DFT results

| Formula | Space group | Case | Theory | Result |
|---|---|---|---|---|
| Sn$_{2}$Nd$_{2}$O$_{7}$ | Fd$\bar{3}$m, no. 227 | - | DFT (r2SCAN) | average volume per atom 14 A^3/atom |
| LiAg3In4Te8 | P-4 | temperature: 300 | DFT (r2SCAN) | phonon thermal conductivity along the c axis at 300 K from r2SCAN Boltzmann transport calculations 1.60 W m⁻¹ K⁻¹ |
| cubic perovskite NbBaO$_{3}$ | - | spin-orbit: if heavy | linear response in r2SCAN | λ$_{ep}$ 0.20 |
| SnPtO$_{4}$ | I4$_{1}$md, no. 109 | - | DFT (r2SCAN) | density 9.10 g/cm³; formation energy with respect to competing phases 18 meV atom⁻¹; cohesive energy (E$_{coh}$) 4.61 eV per atom |